At the r2SCAN+D3(BJ) level, V₂TeSe₆ [P3̄1m, no. 162] (on the lattice of Sn2TeSe6) shows a total magnetic moment per atom of 0.25 μ_B/atom.
According to DFT-PBEsol, Co₂FeSi (cobalt iron silicide) [P4₂/mmc, no. 131] has a total magnetic moment per atom of 1.20 μ_B/atom. When Co2FeSi (full Heusler, Fm-3m) is measured, the saturation moment per atom is 1.48 μB.
According to DFT-HSE06, UB₂C [R3̄m, no. 166] has a total magnetic moment per atom of 0.51 μ_B/atom.
At the DFT-r2SCAN level, CoNi₅O₈ (cobalt nickel oxide) [F4̄3m, no. 216] (-1% biaxial strain in the (111) plane) (remark: doubtful: the cells may be in different spin or electronic states, so their differences needn't come from the stated change) shows a total magnetic moment per atom of 0.64 μ_B/atom.
According to vdW-DF-cx, the Nb-Au-Co compound NbAu₂Co [P4/mmm, no. 123] (on the lattice of NbIr2Co) has a total magnetic moment per atom of 0.00 μ_B/atom.
According to mBEEF, Mn2FeAs [F-43m] (remark: doubtful) has a total magnetic moment per atom of 0.75 μ_B/atom.
According to DFT-PBEsol, the Mn-Fe-Pd-Pt compound MnFe₂PdPt₂ [P4mm, no. 99] (remark: not the ground state) has a total magnetic moment per atom of 1.78 μ_B/atom.
At the DFT-r2SCAN level, the Ta-Co-Au compound TaCo₄Au [F4̄3m, no. 216] (spins alternating (001) planes) (remark: doubtful) shows a total magnetic moment per atom of 0.00 μ_B/atom.